First-principles data

[PBEsol] α-cristobalite SiO2(101) with 4.9 single silanols per nm², band of the O-H stretch of weakly hydrogen-bonded OH bonded to Si (one mode per cell) at the reacting site after the step O-H* + SiMe2(NMe2)2 → O-SiMe2(NMe2)* + HNMe2, 1.6 nm² cell (remark: not checked against measurements; the product may have lower forms; rough, from few k-points): IR intensity per cell summed over both in-plane directions = 470 km/mol
[rev-vdW-DF2] hydroxylated α-Al2O3(0001) with a bridging OH density of 15.3 nm⁻², band of the Hf-O stretch of O bonded to C and Hf (one mode per cell) at the reacting site after the step O-H* + Hf(MeCp)2Me(OMe) → O-Hf(MeCp)2(OMe)* + CH4, 1.4 nm² cell (remark: not checked against measurements; the product may have lower forms; less sure, as it couples to atoms that were held): per-cell infrared absorption intensity for light polarized normal to the surface = 0.0 km/mol
[rev-vdW-DF2] otherwise hydrogen-covered silicon (110) face, band of the symmetric Ge-H stretch of GeH3 bonded to Si (one mode per cell) at the reacting site after the step GeH4(g) → GeH3* + H* (at two bonded surface atoms (bare Si and bare Si)), 1.3 nm² cell (remark: not checked against measurements; the product may have lower forms): per-cell infrared absorption intensity for light polarized normal to the surface = 40 km/mol
[PBEsol] β-Si3N4(0001) surface terminated with 6.0 NH2 and 6.0 NH per nm², band of the N-H stretch of hydrogen-bonded NH bonded to two Si (one mode per cell) at the reacting site after the step N-H* + SiH3(NiPr2) → N-SiH3* + HNiPr2, 1.5 nm² cell (remark: not checked against measurements; the product may have lower forms): per-cell infrared absorption intensity for light polarized normal to the surface = 46 km/mol
[PBEsol] hydroxyl-terminated monoclinic HfO2(-111) with 2.3 terminal and 2.3 bridged OH per nm², band of the bend of OH bonded to two Hf (mixed with the antisymmetric Hf-O stretch of O bonded to three Hf; the 3rd highest in wavenumber of 5 such; one mode per cell) at the reacting site after the step O-HfCl3* + H2O → O-HfCl2(OH)* + HCl (earlier: HfCl4 binds at O-H and loses Cl as HCl), 1.3 nm² cell (remark: not checked against measurements; the product may have lower forms): per-cell infrared absorption intensity for light polarized normal to the surface = 0.0 km/mol
[rev-vdW-DF2] H-covered Ge(001)-2×1, with its top layer of Si, band of the rock of SiH2 bonded to two Ge (2 modes per cell) at the reacting site before the step H* + H* → H2(g) (with both atoms from the first of two neighbouring top atoms that aren't dimerised (SiH-H and SiH-H); each site atom also has an outer H), 2.6 nm² cell (remark: not checked against measurements): per-cell infrared absorption intensity for light polarized normal to the surface = 0.0 km/mol